Calculated properties

single oxygen vacancy with an added SH unit near the amorphous Al<sub>2</sub>O<sub>3</sub>/amorphous InGaZnO<sub>4</sub> heterointerface, 0.6 Å from interface 1 on the amorphous Al<sub>2</sub>O<sub>3</sub> side
functional: r2SCAN
remark: one site in one model; a lower structure may be missing; the passivant doesn't stay bonded at the defect; its depth differs with its charge; not checked against measurements
binding energy (positive if bound) relative to a free SH radical (charge +2 before and after): -0.56 eV

Ge dangling bond (backed by two Ge and one Si) with added SH near the interface of SiO2 on relaxed Si0.25Ge0.75(001), in the Si<sub>0.25</sub>Ge<sub>0.75</sub>, 0.5 Å away from interface 2
functional: HISS
remark: one site in one model; the site was built around H, so may be tight; a lower structure may be missing; the passivant also bonds to other atoms; its rebonding leaves an atom further out short of a bond; its depth differs with its charge; not checked against measurements
binding energy (positive if bound) relative to a free SH radical (charge +1 before and after): 1.86 eV

Si dangling bond (backed by three O) with added SH near the interface of nitrided SiO2 on Si(001), 5.9 Å from interface 1 on the amorphous SiO<sub>2</sub> side
functional: r2SCAN
remark: one site in one model; the site was built around H, so may be tight; a lower structure may be missing; not checked against measurements
binding energy (positive if bound) relative to a free SH radical (charge 0 before and after): 2.45 eV
binding energy (positive if bound) relative to a free SH radical (Fermi level at the VBM of Si): 2.45 eV
binding energy (positive if bound) relative to a free SH radical (Fermi level at mid-gap of Si): 2.45 eV
binding energy (positive if bound) relative to a free SH radical (Fermi level at the CBM of Si): 2.45 eV